Computed values

Calculations on BaInAlTe<sub>4</sub> [P4/nbm] with r²SCAN yield a largest eigenvalue of κ<sub>lat</sub> (r2SCAN, phonon BTE, T = 300 K) of 2.17 W m-1 K-1.
Calculations on the LuNi<sub>4</sub>P<sub>2</sub> (301) surface [P4<sub>2</sub>/mnm] (nonmagnetic calculation) with r²SCAN yield a vacuum work function of 4.2 eV.